Compound	Case	Theory	Distance of the struck atom from its site (at 8.04 fs) [Å]	Distance of the struck atom from its site (at 11.76 fs) [Å]	Distance of the struck atom from its site (at 15.55 fs) [Å]	Distance of the struck atom from its site (at 23.35 fs) [Å]	Distance of the struck atom from its site (at 35.91 fs) [Å]	Distance of the struck atom from its site (at 50.48 fs) [Å]
Sb2Te3	recoil event initiated on the antimony sublattice, tetradymite structure, bonded to 6 Te, 140-atom cell at 0 K, at r2SCAN+rVV10's lattice, kicked about 3° off [000-1], 49° from pointing at a bonded neighbour, on a line that passes 2.3 Å from the Sb atom 4.0 Å ahead, one trajectory after a recoil of 5.76 eV	r2SCAN molecular dynamics	0.24	0.35	0.46	0.69	1.02	1.34